Calculated properties

crystal & space group & system & method & ⁶⁹Ga nuclear quadrupole coupling eQV_zz/h [MHz] & N↑ − N↓ in the atom's Voronoi cell [electrons] \\
\hline
hexagonal gallium(III) nitride & - & Ca$_{\mathrm{Ga}}$–Si$_{\mathrm{Ga}}$ complex, charge +1, spin 1/2, about C1 symmetry, nucleus: Ga with 4 N at 1.92 to 1.98 Å, 1.98 Å from the atom with the most spin & DD-PBE0 on HSE06 geometries & 24.1 & -0.005 \\
beta-gallia & C2/m, monoclinic & Cl$_{\mathrm{O}}$–Li$_{\mathrm{Ga}}$ complex, charge 0, spin 1/2, on the Ga site with 4 O at a mean 1.84 Å and the O site with 3 Ga at a mean 1.91 Å, about C1 symmetry, nucleus: Ga with 4 O at 1.82 to 1.89 Å, 1.89 Å from the atom with the most spin & PBEsol on HSE06 geometries & -20.6 & -0.003 \\